Simulation summary

We ran r²SCAN on monoclinic Ca8Ag2Al (space group C2/m) and found that its mean Bader charge on calcium atoms is 1.12 e, its mean Bader charge on silver atoms is -2.95 e and its mean Bader charge on aluminum atoms is -3.05 e.